Computed values

Compound & System & Method & Remark & Total electron-impact ionization cross section at 15 eV [Å²] & Total electron-impact ionization cross section at 20 eV [Å²] & Total electron-impact ionization cross section at 30 eV [Å²] & Total electron-impact ionization cross section at 50 eV [Å²] & Total electron-impact ionization cross section at 70 eV [Å²] & Total electron-impact ionization cross section at 100 eV [Å²] \\
\hline
gaseous CH2FCN & name: fluoroacetonitrile & binary-encounter-Bethe (BEB) theory on G0W0 levels//ωB97X-D3(BJ) & not checked against measurements & 0.250 & 1.37 & 3.50 & 5.67 & 6.42 & 6.60 \\